Relaxed structures from a DFT study of CH3 adsorbed on Al/Sc-terminated Al3Sc(111) precovered with 8.6 Br per nm²

They can include metastable forms and reference structures, such as a clean host or a free molecule. Learned potentials proposed many of the starting structures, and made any amorphous part.

A slab (Al48Br10CH3Sc16), relaxed in rev-vdW-DF2 with the first 32 atoms held:
78
Lattice="11.5808 0 0 -5.7904 10.0292 0 0 0 22.5" pbc="T T F"
Sc 0 0 6
Al 2.895 0 6
Sc 5.79 0 6
Al 8.686 0 6
Al -1.448 2.507 6
Al 1.448 2.507 6
Al 4.343 2.507 6
Al 7.238 2.507 6
Sc -2.895 5.015 6
Al 0 5.015 6
Sc 2.895 5.015 6
Al 5.79 5.015 6
Al -4.343 7.522 6
Al -1.448 7.522 6
Al 1.448 7.522 6
Al 4.343 7.522 6
Al 1.448 0.836 8.364
Al 4.343 0.836 8.364
Al 7.238 0.836 8.364
Al 10.133 0.836 8.364
Sc 0 3.343 8.364
Al 2.895 3.343 8.364
Sc 5.79 3.343 8.364
Al 8.686 3.343 8.364
Al -1.448 5.85 8.364
Al 1.448 5.85 8.364
Al 4.343 5.85 8.364
Al 7.238 5.85 8.364
Sc -2.895 8.358 8.364
Al 0 8.358 8.364
Sc 2.895 8.358 8.364
Al 5.79 8.358 8.364
Al 0.017 1.624 10.709
Sc 2.886 1.693 10.715
Al 5.801 1.66 10.727
Al -1.494 4.198 10.748
Al 1.462 4.231 10.732
Al 4.303 4.179 10.747
Al 7.266 4.233 10.736
Al 2.91 6.646 10.729
Al -1.429 9.242 10.674
Al 1.423 9.191 10.699
Al 4.376 9.228 10.718
Sc 8.681 1.674 10.751
Al -2.887 6.691 10.782
Sc -0.021 6.707 10.779
Sc 5.789 6.693 10.763
Al -4.331 9.193 10.781
Al 1.348 2.521 12.959
Al 4.335 2.495 13.04
Al 7.169 2.529 12.976
Al -1.41 2.558 12.999
Al 0.006 4.973 13.018
Al 5.801 4.952 13.005
Al 4.257 7.527 12.98
Al 1.48 7.571 12.985
Al -2.784 10.027 12.988
Al 2.935 9.961 12.974
Sc 5.812 0.005 13.143
Al -4.362 7.618 13.088
Al -1.534 7.617 13.074
Sc 5.805 9.998 13.223
Sc -2.907 5.046 13.292
Sc 2.883 4.995 13.286
C -4.777 8.326 14.957
Br 9.642 0.052 15.226
Br 1.241 1.397 15.161
Br 6.62 1.577 15.174
Br 9.624 3.32 15.231
Br 3.872 6.708 15.236
Br 0.767 8.394 15.181
Br 3.817 3.303 15.264
Br 0.951 4.999 15.251
Br 6.738 4.963 15.253
Br -2.023 6.727 15.294
H 5.943 8.923 15.283
H 6.623 7.35 15.426
H -3.874 8.754 15.406

A slab (Al48Br10CH3Sc16), relaxed in rev-vdW-DF2 with the first 32 atoms held:
78
Lattice="11.5808 0 0 -5.7904 10.0292 0 0 0 22.5" pbc="T T F"
Sc 0 0 6
Al 2.895 0 6
Sc 5.79 0 6
Al 8.686 0 6
Al -1.448 2.507 6
Al 1.448 2.507 6
Al 4.343 2.507 6
Al 7.238 2.507 6
Sc -2.895 5.015 6
Al 0 5.015 6
Sc 2.895 5.015 6
Al 5.79 5.015 6
Al -4.343 7.522 6
Al -1.448 7.522 6
Al 1.448 7.522 6
Al 4.343 7.522 6
Al 1.448 0.836 8.364
Al 4.343 0.836 8.364
Al 7.238 0.836 8.364
Al 10.133 0.836 8.364
Sc 0 3.343 8.364
Al 2.895 3.343 8.364
Sc 5.79 3.343 8.364
Al 8.686 3.343 8.364
Al -1.448 5.85 8.364
Al 1.448 5.85 8.364
Al 4.343 5.85 8.364
Al 7.238 5.85 8.364
Sc -2.895 8.358 8.364
Al 0 8.358 8.364
Sc 2.895 8.358 8.364
Al 5.79 8.358 8.364
Al -0.037 1.63 10.679
Al 5.747 1.635 10.732
Sc 8.662 1.677 10.714
Al 4.299 4.218 10.738
Al 7.28 4.185 10.718
Al -2.908 6.636 10.73
Al -4.356 9.214 10.697
Al -1.414 9.197 10.742
Al 1.421 9.231 10.738
Al 4.344 9.179 10.736
Sc 2.866 1.675 10.78
Al -1.455 4.172 10.769
Al 1.464 4.168 10.758
Sc -0.003 6.688 10.761
Al 2.874 6.657 10.754
Sc 5.783 6.694 10.753
Al 8.675 0.034 13.026
Al -1.367 2.425 12.995
Al 4.378 2.527 13.015
Al 7.171 2.57 12.96
Al -0.03 4.966 13.01
Al 5.758 4.958 12.989
Al -4.256 7.513 12.976
Al -1.486 7.575 12.997
Al 1.525 7.559 13
Al -2.938 9.97 13.004
Al 1.333 2.528 13.076
Al 4.356 7.622 13.065
Sc 5.769 9.989 13.124
Sc 5.799 0.022 13.283
Sc 2.877 5.026 13.282
Sc 8.696 4.99 13.257
C 4.808 8.509 14.892
H 4.775 9.591 15.136
Br 1.707 0.099 15.2
Br 4.828 1.693 15.246
Br 7.889 3.251 15.185
Br -0.966 4.959 15.234
Br 4.82 5.178 15.223
Br 1.864 6.684 15.241
Br 7.723 6.669 15.229
Br -0.989 8.402 15.227
Br 7.795 0.034 15.288
Br 1.942 3.357 15.272
H 3.888 8.126 15.355
H 5.652 8.058 15.421

A slab (Al48Br10CH3Sc16), relaxed in rev-vdW-DF2 with the first 32 atoms held:
78
Lattice="11.5808 0 0 -5.7904 10.0292 0 0 0 22.5" pbc="T T F"
Sc 0 0 6
Al 2.895 0 6
Sc 5.79 0 6
Al 8.686 0 6
Al -1.448 2.507 6
Al 1.448 2.507 6
Al 4.343 2.507 6
Al 7.238 2.507 6
Sc -2.895 5.015 6
Al 0 5.015 6
Sc 2.895 5.015 6
Al 5.79 5.015 6
Al -4.343 7.522 6
Al -1.448 7.522 6
Al 1.448 7.522 6
Al 4.343 7.522 6
Al 1.448 0.836 8.364
Al 4.343 0.836 8.364
Al 7.238 0.836 8.364
Al 10.133 0.836 8.364
Sc 0 3.343 8.364
Al 2.895 3.343 8.364
Sc 5.79 3.343 8.364
Al 8.686 3.343 8.364
Al -1.448 5.85 8.364
Al 1.448 5.85 8.364
Al 4.343 5.85 8.364
Al 7.238 5.85 8.364
Sc -2.895 8.358 8.364
Al 0 8.358 8.364
Sc 2.895 8.358 8.364
Al 5.79 8.358 8.364
Al 0.017 1.63 10.729
Al -1.475 4.181 10.705
Al 1.48 4.214 10.734
Al 7.253 4.229 10.68
Al 2.913 6.642 10.713
Al -2.893 6.689 10.746
Sc 5.785 6.706 10.724
Al -1.419 9.246 10.728
Al 1.403 9.211 10.739
Al 4.361 9.245 10.72
Sc 2.892 1.683 10.756
Al 5.809 1.668 10.754
Sc 8.67 1.695 10.773
Al 4.343 4.192 10.767
Sc -0.008 6.685 10.753
Al -4.372 9.184 10.763
Al 1.365 2.509 12.998
Al -1.414 2.557 12.988
Al 4.371 2.566 13.007
Al 0.038 4.948 12.982
Al 5.893 4.989 12.989
Al 4.248 7.54 12.954
Al -1.519 7.551 12.98
Al 1.482 7.576 12.99
Al -2.87 9.983 12.998
Al 2.908 9.986 13.002
Al 7.162 2.599 13.069
Sc -2.884 5.032 13.145
Al 7.179 7.551 13.121
Sc 5.791 0.024 13.281
Sc 2.914 5.017 13.266
Sc 5.78 9.984 13.253
C 6.752 8.243 15
Br 3.859 0.027 15.246
Br 9.609 0.004 15.25
Br 0.94 1.585 15.225
Br 3.87 3.36 15.233
Br 9.469 3.41 15.179
Br 0.956 5.03 15.226
Br -2.136 6.632 15.188
Br 4.079 6.586 15.204
Br 0.896 8.308 15.22
Br 6.724 1.68 15.276
H 5.873 8.816 15.322
H 6.597 7.249 15.443
H -3.945 8.685 15.462

A slab (Al48Br10CH3Sc16), relaxed in rev-vdW-DF2 with the first 32 atoms held:
78
Lattice="11.5808 0 0 -5.7904 10.0292 0 0 0 22.5" pbc="T T F"
Sc 0 0 6
Al 2.895 0 6
Sc 5.79 0 6
Al 8.686 0 6
Al -1.448 2.507 6
Al 1.448 2.507 6
Al 4.343 2.507 6
Al 7.238 2.507 6
Sc -2.895 5.015 6
Al 0 5.015 6
Sc 2.895 5.015 6
Al 5.79 5.015 6
Al -4.343 7.522 6
Al -1.448 7.522 6
Al 1.448 7.522 6
Al 4.343 7.522 6
Al 1.448 0.836 8.364
Al 4.343 0.836 8.364
Al 7.238 0.836 8.364
Al 10.133 0.836 8.364
Sc 0 3.343 8.364
Al 2.895 3.343 8.364
Sc 5.79 3.343 8.364
Al 8.686 3.343 8.364
Al -1.448 5.85 8.364
Al 1.448 5.85 8.364
Al 4.343 5.85 8.364
Al 7.238 5.85 8.364
Sc -2.895 8.358 8.364
Al 0 8.358 8.364
Sc 2.895 8.358 8.364
Al 5.79 8.358 8.364
Al 0.02 1.624 10.734
Al 5.8 1.622 10.724
Al -1.476 4.186 10.719
Al 4.295 4.182 10.732
Al 7.243 4.204 10.706
Al 2.926 6.644 10.722
Al -2.868 6.654 10.679
Sc 0.013 6.695 10.715
Al -4.372 9.188 10.746
Al 1.418 9.204 10.738
Sc 2.891 1.677 10.759
Sc 8.683 1.679 10.757
Al 1.453 4.214 10.757
Sc 5.811 6.692 10.767
Al -1.446 9.193 10.773
Al 4.351 9.226 10.767
Al 1.36 2.515 13.008
Al 7.148 2.502 12.974
Al -1.403 2.586 12.976
Al 4.375 2.565 12.996
Al -0.033 5.047 13.042
Al 5.793 4.963 12.976
Al -1.541 7.447 12.995
Al 4.294 7.514 12.994
Al 1.511 7.597 12.957
Al -2.888 9.982 13.006
Sc 8.66 5.005 13.147
Al -4.242 7.559 13.069
Al 2.967 10.021 13.093
Sc 2.865 5.035 13.281
Sc -0.02 10.018 13.256
Sc 5.767 10.014 13.271
C 9.585 0.026 14.971
Br 3.835 0.042 15.222
Br 0.877 1.646 15.242
Br 6.842 1.596 15.219
Br 3.864 3.379 15.228
Br -1.956 3.527 15.196
Br 6.849 5.123 15.171
Br 0.656 8.215 15.172
Br 0.944 5.032 15.259
Br 3.829 6.755 15.252
Br -4.778 8.355 15.307
H 4.726 9.562 15.285
H 9.548 1.009 15.448
H 3.017 9.428 15.434
